DFT results

## trigonal NiBr4 [No. 164]
r²SCAN+rVV10 results
remark: the magnetic order is undecided
net moment: 0.4 μB/atom